Simulation summary

r2SCAN+rVV10 run on substrate-free ZrO2 film with a thickness of 6 cation layers, cut parallel to the (010) plane of the polar Pca21 crystal, 2 × 1 surface unit cell, both faces bare, polar direction [001] (remark: the same calculation in HSE06 missed its lab check; the k-mesh can miss a band edge) finished: ionisation energy (from the bulk band edge, mean of both faces) = 8.29 eV
one-shot HSE06 on r2SCAN+rVV10 orbitals and geometries run on isolated slab with 5 metal-atom layers built from bulk P21/c HfO2 in the (-111) orientation, adsorbate density 4 H2O/44 Å² on each face (remark: not checked against measurements; some molecules are loosely bound and turn easily; sensitive to the arrangement of H; the k-mesh can miss a band edge) finished: ionisation energy (face with the higher vacuum level) = 6.24 eV, ionisation energy (face with the lower vacuum level) = 6.17 eV, electron affinity (face with the higher vacuum level) = 0.67 eV, electron affinity (face with the lower vacuum level) = 0.60 eV, calculated band gap (counting any surface states) = 5.57 eV
r2SCAN+rVV10 run on a free-standing (111) film of 4 cation layers cut from polar orthorhombic (Pca21) Hf0.5Zr0.5O2, polar axis c, Hf and Zr in alternate planes, 1×2 cell, with 1 × (O²⁻ added on the positive face and O²⁻ taken off on the negative face) per 91 Å² cell (remark: the same calculation in HSE06 missed its lab check; the k-mesh can miss a band edge) finished: ionisation energy (from the bulk band edge, polarization's positive face) = 7.32 eV, ionisation energy (from the bulk band edge, polarization's negative face) = 7.14 eV
r2SCAN+rVV10 run on free-standing wurtzite (P6_3mc) ZnO(11-20) slab with 14 cation layers, unpassivated (remark: the same calculation in HSE06 missed its lab check; the k-mesh can miss a band edge) finished: ionisation energy (from the bulk band edge, mean of both faces) = 6.25 eV